Formula & System & Functional & Remark & Bader charge of Ni (ground state) [e] & Bader charge of Ni (with the core hole, counting its charge) [e] & Range of the initial-state Ni 2p3/2 shifts over the like atoms (highest less lowest) [eV] \\
\hline
clean NiSi(010) surface (indexed in Pnma with b as the shortest axis) & surface Ni atom (bonded to 4 Si, and to Cl of the adsorbate; 0.1 Å above the adsorbate-free surface's top heavy atom; one of 2 alike) beside intact adsorbed SiHCl3, adsorbate coverage of 0.89 per nm² & r²SCAN on r²SCAN+rVV10 geometries & the thin slab distorts; the surface is metastable, as it has a lower form; at best metastable, as a reacted form is lower & -0.31 & 0.05 & 0.09 \\
NiAl(110) (clean surface) & surface Ni atom (bonded to H, 6 Al and 4 Ni, and to Si of the adsorbate; level with the adsorbate-free surface's top heavy atom; one of 2 alike) beside reacted trisilylamine (split into H7NSi3 (on Al and Ni) and 2 × H (on Ni)), adsorbate coverage of 1.08 per nm² & r²SCAN on r²SCAN+rVV10 geometries & other products may be lower & -1.30 & -0.55 & 0.09 \\